Formula, Symmetry, Theory, Result
CuAu4, "C2/m, No. 12", r2SCAN, minimum Cu–Au interatomic distance 2.67 angstrom
SrLa2WO7, P21/c, r2SCAN, minimum W–O interatomic distance 1.89 angstrom; minimum La–O interatomic distance 2.34 angstrom; minimum Sr–O interatomic distance 2.50 angstrom
CsLa2AgS4, "Cmcm, No. 63", r²SCAN+rVV10, minimum Ag–S interatomic distance 2.53 angstrom; minimum La–S interatomic distance 2.87 angstrom; minimum Cs–S interatomic distance 3.38 angstrom
Pd2AgAu3, Fddd, r2SCAN, minimum Pd–Au interatomic distance 2.83 angstrom; minimum Ag–Au interatomic distance 2.85 angstrom
SrLaPS, "R3m, No. 160", r²SCAN+rVV10, minimum La–P interatomic distance 2.92 angstrom; minimum La–S interatomic distance 3.04 angstrom; minimum Sr–S interatomic distance 3.07 angstrom
CsSrPrBr6, "P-31c, No. 163", r²SCAN+rVV10, minimum Pr–Br interatomic distance 2.92 angstrom; minimum Sr–Br interatomic distance 3.03 angstrom; minimum Cs–Br interatomic distance 3.57 angstrom
La6Ge3I5, "C2/m, No. 12", r²SCAN+rVV10, minimum La–Ge interatomic distance 2.97 angstrom; minimum La–I interatomic distance 3.21 angstrom
Ti2MoSb, P4/mmm, r2SCAN, d_NN(Ti–Ti) 2.77 angstrom; minimum Ti–Mo interatomic distance 2.80 angstrom; minimum Ti–Sb interatomic distance 2.88 angstrom
SrLa2Mn3O9, "P-3m1, No. 164", r²SCAN+U, minimum Mn–O interatomic distance 1.93 angstrom; minimum La–O interatomic distance 2.70 angstrom; minimum Sr–O interatomic distance 2.74 angstrom
scheelite-type rubidium metaperiodate, -, r2SCAN, minimum I–O interatomic distance 1.78 angstrom; minimum Rb–O interatomic distance 2.91 angstrom
Cs3AuHF, "P2_1/m, No. 11", r²SCAN+rVV10, minimum Cs–F interatomic distance 2.83 angstrom; minimum Cs–H interatomic distance 3.18 angstrom; minimum Cs–Au interatomic distance 3.59 angstrom
La4GePTe2, "P2/m, No. 10", r²SCAN+rVV10, minimum La–P interatomic distance 3.03 angstrom; minimum La–Ge interatomic distance 3.04 angstrom; minimum La–Te interatomic distance 3.28 angstrom
NaP4N7, "Pmn2_1, No. 31", r2SCAN, minimum P–N interatomic distance 1.58 angstrom; minimum Na–N interatomic distance 2.42 angstrom
SrAg2PuCl8, P-1, r²SCAN+rVV10, minimum Pu–Cl interatomic distance 2.62 angstrom; minimum Ag–Cl interatomic distance 2.64 angstrom; minimum Sr–Cl interatomic distance 2.78 angstrom
Sc2Cu2Sn, "P4/mbm, No. 127", r2SCAN, d_NN(Cu–Cu) 2.48 angstrom; minimum Sc–Cu interatomic distance 2.73 angstrom; minimum Cu–Sn interatomic distance 2.82 angstrom
Mg2Pt2Zn, Immm, r2SCAN, minimum Pt–Zn interatomic distance 2.51 angstrom; minimum Mg–Pt interatomic distance 2.72 angstrom
TiWTc, Cmcm, r2SCAN, minimum W–Tc interatomic distance 2.65 angstrom; minimum Ti–Tc interatomic distance 2.68 angstrom
ordered CaNi2Sb1.5As0.5, "P-4m2, No. 115", r2SCAN, minimum Ni–As interatomic distance 2.47 angstrom; minimum Ni–Sb interatomic distance 2.47 angstrom; minimum Ca–Sb interatomic distance 3.29 angstrom
Sr2Pt3InGa4, "P-4m2, No. 115", r2SCAN, minimum Pt–Ga interatomic distance 2.52 angstrom; minimum In–Ga interatomic distance 2.69 angstrom; minimum Sr–Ga interatomic distance 3.32 angstrom
Ba2UZrO6, C2/m, r²SCAN+U, minimum Zr–O interatomic distance 2.11 angstrom; minimum U–O interatomic distance 2.24 angstrom; minimum Ba–O interatomic distance 2.73 angstrom
Rh2IrPt, "P4/mmm, No. 123", r2SCAN, minimum Rh–Ir interatomic distance 2.67 angstrom; d_NN(Pt–Pt) 2.71 angstrom
Ca5PdAu2, "Pbam, No. 55", r2SCAN, minimum Ca–Pd interatomic distance 2.86 angstrom; minimum Ca–Au interatomic distance 3.06 angstrom
AuTc(PO4)2, "P-1, No. 2", r2SCAN, minimum P–O interatomic distance 1.52 angstrom; minimum Tc–O interatomic distance 1.96 angstrom; minimum Au–O interatomic distance 2.04 angstrom
Zr5Si2As2, "Cmce, No. 64", r2SCAN, d_NN(Si–Si) 2.50 angstrom; minimum Zr–As interatomic distance 2.77 angstrom; minimum Zr–Si interatomic distance 2.77 angstrom
Ni2VGa, "I4/mmm, No. 139", r2SCAN, minimum Ni–Ga interatomic distance 2.50 angstrom; minimum Ni–V interatomic distance 2.50 angstrom
TlYIn2I6, "R3, No. 146", r²SCAN+rVV10, minimum Y–I interatomic distance 3.01 angstrom; minimum Tl–I interatomic distance 3.38 angstrom; minimum In–I interatomic distance 3.43 angstrom
CeAuSi, "P-6m2, No. 187", r2SCAN, minimum Au–Si interatomic distance 2.49 angstrom; minimum Ce–Au interatomic distance 3.27 angstrom
FeNi3, "C2/m, No. 12", r2SCAN, d_NN(Ni–Ni) 2.45 angstrom; d_NN(Fe–Fe) 2.48 angstrom
Ba2CuIrO6, "I4/mmm, No. 139", r²SCAN+U, minimum Ir–O interatomic distance 1.92 angstrom; minimum Cu–O interatomic distance 1.99 angstrom; minimum Ba–O interatomic distance 2.79 angstrom
Mg2ZnSnF8, "Cmmm, No. 65", r2SCAN, minimum Mg–F interatomic distance 1.97 angstrom; minimum Zn–F interatomic distance 2.02 angstrom; minimum Sn–F interatomic distance 2.31 angstrom
Na3Li4Sn2, P-3m1, r2SCAN, minimum Na–Li interatomic distance 2.76 angstrom; minimum Li–Sn interatomic distance 2.90 angstrom
K3NpO2F5, "I4_1/amd, No. 141", r²SCAN+U, minimum Np–O interatomic distance 1.79 angstrom; minimum Np–F interatomic distance 2.24 angstrom; minimum K–F interatomic distance 2.49 angstrom